First-principles data

Task: estimate the r2SCAN result for ZnVN2 (R-3m, no. 166) (same cell size and shape as MgVN2).
Answer: resistivity times mean free path, ρλ (in the basal plane) 6.123 10⁻¹⁶ Ω m² and resistivity times mean free path, ρλ (along c) 68.17 10⁻¹⁶ Ω m²

Q: What does LDA give for BaSrAg2Zn2 (P-3m1)?
A: The volume is 25.0 Å³ per atom.

Q: What does r2SCAN give for Na2Al2Se3S (P1, no. 1)?
A: The electron effective mass is 0.25 electron masses.

Q: What does PBEsol+DMFT give for ZrRu6Si4 (P-6m2, no. 187)?
A: The largest lasting moment of a d shell in the paramagnet is 0.120 μB, the largest instantaneous moment of a d shell is 1.474 μB and the mass enhancement of the quasiparticles is 1.163.

Q: What does revTPSS give for Rh4TiAl5 (P4/mmm) (remark: doubtful: it includes the strain energy of another functional's geometry)?
A: The formation energy is -0.94 eV per atom.

Q: What does r²SCAN+SOC give for Y3LuB4 (Cm, no. 8)?
A: The theoretical band gap is 0.00 eV.

Q: What does PET-OMAD-S (machine-learned potential) give for AgBiSnS4 (Imma, no. 74)?
A: The shear modulus (Hill average) is 18.52 GPa, the Young's modulus (Hill average) is 50.48 GPa, the Poisson's ratio (Hill average) is 0.363, the longitudinal speed of sound in a polycrystal is 3.916 km/s, the transverse speed of sound in a polycrystal is 1.817 km/s and the elastic Debye temperature is 211.7 K.

Q: What does PBEsol give for Mg2Zn2STe3 (Pm, no. 6)?
A: The formation energy is -0.64 eV per atom.